At the r2SCAN level, monoclinic Fe₄K₃S₈ [No. 5] shows a maximum local magnetic moment of 3.12 μ_B, a magnetic polarization J of 0.00 T, an unsigned degree of spin polarisation at E_F of 0.0 % and an energy change from FM to the most stable non-FM ordering of -431 meV per magnetic atom.
According to r2SCAN+U, rhombohedral W₂Cs₃Cl₉ [No. 160] has a maximum local magnetic moment of 1.81 μ_B, a magnetic polarization J of 0.00 T and an energy change from FM to the most stable non-FM ordering of -85 meV per magnetic atom.
According to r2SCAN+rVV10, trigonal U₂Ca₃Cl₁₂ [No. 147] (remark: the magnetic order is undecided) has a maximum local magnetic moment of 2.74 μ_B, a magnetic polarization J of 0.17 T and an energy change from FM to the most stable non-FM ordering of 0.0 meV per magnetic atom.
At the r2SCAN level, tetragonal EuCaS₂ [No. 123] shows a maximum local magnetic moment of 6.76 μ_B, a magnetic polarization J of 0.84 T, an unsigned degree of spin polarisation at E_F of 92 % and an energy change from FM to the most stable non-FM ordering of 4 meV per magnetic atom.
According to r2SCAN, orthorhombic RePbO₃ [No. 74] has a maximum local magnetic moment of 1.23 μ_B, a magnetic polarization J of 0.00 T and an energy change from FM to the most stable non-FM ordering of -406 meV per magnetic atom.
At the r2SCAN level, tetragonal AlMnSi [No. 129] shows a maximum local magnetic moment of 2.20 μ_B, a magnetic polarization J of 0.60 T, an unsigned degree of spin polarisation at E_F of 25 % and an energy change from FM to the most stable non-FM ordering of 21 meV per magnetic atom.
At the r2SCAN+rVV10 level, rhombohedral TcCsCl₆ [No. 148] shows a maximum local magnetic moment of 1.51 μ_B, a magnetic polarization J of 0.11 T, an unsigned degree of spin polarisation at E_F of 100 % and an energy change from FM to the most stable non-FM ordering of 33.1 meV per magnetic atom.
At the r2SCAN+rVV10 level, tetragonal Pt₅PdUTh [No. 123] (remark: the magnetic order is undecided) shows a maximum local magnetic moment of 2.09 μ_B, a magnetic polarization J of 0.00 T, an unsigned degree of spin polarisation at E_F of 0.0 % and an energy change from FM to the most stable non-FM ordering of 0.0 meV per magnetic atom.
At the r2SCAN+U level, tetragonal Fe₂RbOF₅ [No. 109] shows a maximum local magnetic moment of 3.84 μ_B, a magnetic polarization J of 0.00 T and an energy change from FM to the most stable non-FM ordering of -171.2 meV per magnetic atom.
At the r2SCAN level, trigonal Ga₅Mn₅Li₂ [No. 164] shows a maximum local magnetic moment of 3.88 μ_B, a magnetic polarization J of 0.00 T, an unsigned degree of spin polarisation at E_F of 0.0 % and an energy change from FM to the most stable non-FM ordering of -70 meV per magnetic atom.
At the PBE level, tetragonal Fe₂ErSi₂ [No. 139] (remark: 4f moments left out) shows a maximum local magnetic moment of 0.45 μ_B, a magnetic polarization J of 0.00 T, an unsigned degree of spin polarisation at E_F of 0.0 % and an energy change from FM to the most stable non-FM ordering of -1 meV per magnetic atom.
According to PBE, cubic Ga₄Co₅Fe₇ [No. 215] has a maximum local magnetic moment of 2.62 μ_B, a magnetic polarization J of 1.29 T, an unsigned degree of spin polarisation at E_F of 37 % and an energy change from FM to the most stable non-FM ordering of 461 meV per magnetic atom.
At the r2SCAN+U level, NaFe5O8 [R3m] shows a maximum local magnetic moment of 3.94 μ_B, a magnetic polarization J of 0.76 T and an energy change from FM to the most stable non-FM ordering of -183 meV per magnetic atom.
According to r2SCAN+U, tetragonal CrLiK₂F₆ [No. 123] has a maximum local magnetic moment of 2.37 μ_B, a magnetic polarization J of 0.00 T and an energy change from FM to the most stable non-FM ordering of -12 meV per magnetic atom.
According to r2SCAN, monoclinic Os₂AgNaO₆ [No. 15] has a maximum local magnetic moment of 1.12 μ_B, a magnetic polarization J of 0.00 T and an unsigned degree of spin polarisation at E_F of 0.0 %.
According to PBE+U, orthorhombic V₂FeO₄ [No. 70] has a maximum local magnetic moment of 3.29 μ_B, a magnetic polarization J of 0.00 T and an energy change from FM to the most stable non-FM ordering of -38 meV per magnetic atom. In the lab, V2FeO4 (spinel, Fd-3m) shows a saturation moment per atom of 0.279 μB (4.2 K).